First-principles data

DFT-r2SCAN gives MgVN2 [P2/c] a gap slope with pressure of -29.6 meV/GPa, a theoretical gap slope with log volume of 5.70 eV, a theoretical least direct gap slope with log volume of 3.39 eV, a log moment slope with log volume of 1.15 and a hydrostatic bulk modulus of 192 GPa.
r2SCAN+rVV10 predicts that C6H8Ag2N4O6S [P-1] has a gap slope with pressure of 2.4 meV/GPa, a theoretical gap slope with log volume of -0.05 eV, a theoretical least direct gap slope with log volume of -0.25 eV and a hydrostatic bulk modulus of 22.1 GPa.
r2SCAN+rVV10 gives Mo2Se3S [P-6m2] a gap slope with pressure of -16.3 meV/GPa, a theoretical gap slope with log volume of 0.64 eV, a theoretical least direct gap slope with log volume of -1.25 eV and a hydrostatic bulk modulus of 39.3 GPa.
DFT-r2SCAN predicts that HfZr2Ni4Bi4 [I-42m] has a gap slope with pressure of 16.4 meV/GPa, a theoretical gap slope with log volume of -1.73 eV and a hydrostatic bulk modulus of 105 GPa.
r2SCAN+rVV10 predicts that AgC3O2N4H3 [P-1] has a gap slope with pressure of -68.2 meV/GPa, a theoretical gap slope with log volume of 1.37 eV, a theoretical least direct gap slope with log volume of 1.24 eV and a hydrostatic bulk modulus of 20.1 GPa.
r2SCAN+U predicts that Mn3SiO4F2 [Pnma] has a gap slope with pressure of 3.1 meV/GPa, a theoretical gap slope with log volume of -0.36 eV, a theoretical least direct gap slope with log volume of -0.36 eV, a log moment slope with log volume of 0.07 and a hydrostatic bulk modulus of 117 GPa.
r2SCAN+U gives VB2O4 [C2/c] a gap slope with pressure of 12.5 meV/GPa, a theoretical gap slope with log volume of -2.52 eV, a theoretical least direct gap slope with log volume of -2.61 eV, a log moment slope with log volume of 0.37 and a hydrostatic bulk modulus of 202 GPa.
DFT-r2SCAN predicts that Ca6PtO8 [Fm-3m] has a gap slope with pressure of 6.1 meV/GPa, a theoretical gap slope with log volume of -0.69 eV, a theoretical least direct gap slope with log volume of -0.69 eV and a hydrostatic bulk modulus of 113 GPa.
r2SCAN+rVV10 predicts that C15H15Cl5Cu5N3S3 [Cm] has a gap slope with pressure of 12.7 meV/GPa, a theoretical gap slope with log volume of -0.28 eV, a theoretical least direct gap slope with log volume of 0.20 eV and a hydrostatic bulk modulus of 21.7 GPa.
r2SCAN+U+rVV10 predicts that CsWCl6 [C2/c] has a gap slope with pressure of -50.0 meV/GPa, a theoretical gap slope with log volume of 0.74 eV, a theoretical least direct gap slope with log volume of 0.66 eV, a log moment slope with log volume of 0.02 and a hydrostatic bulk modulus of 14.8 GPa.
r2SCAN+rVV10 gives C14H14O2 [P-1] a gap slope with pressure of -182 meV/GPa, a theoretical gap slope with log volume of 2.13 eV, a theoretical least direct gap slope with log volume of 2.13 eV and a hydrostatic bulk modulus of 11.7 GPa.
DFT-r2SCAN predicts that Ba2RhIrO6 [C2/m] has a gap slope with pressure of -9.2 meV/GPa, a theoretical gap slope with log volume of 1.13 eV, a theoretical least direct gap slope with log volume of 0.63 eV, a log moment slope with log volume of 0.44 and a hydrostatic bulk modulus of 123 GPa.
DFT-r2SCAN gives TlScS2 [P63/mmc] a gap slope with pressure of -9.0 meV/GPa, a theoretical gap slope with log volume of 0.50 eV, a theoretical least direct gap slope with log volume of 1.78 eV and a hydrostatic bulk modulus of 55.5 GPa.
DFT-r2SCAN predicts that wolframite-type GaNbO4 has a gap slope with pressure of 15.6 meV/GPa, a theoretical gap slope with log volume of -3.30 eV, a theoretical least direct gap slope with log volume of -3.08 eV and a hydrostatic bulk modulus of 211 GPa.
DFT-r2SCAN gives VIrP [Pnma] a gap slope with pressure of -2.4 meV/GPa, a theoretical gap slope with log volume of 0.53 eV, a theoretical least direct gap slope with log volume of 1.07 eV, a log moment slope with log volume of 1.72 and a hydrostatic bulk modulus of 221 GPa.
DFT-r2SCAN gives Cs2Zr(IO3)6 [R-3] a gap slope with pressure of -80.8 meV/GPa, a theoretical gap slope with log volume of 1.96 eV, a theoretical least direct gap slope with log volume of 1.16 eV and a hydrostatic bulk modulus of 24.2 GPa.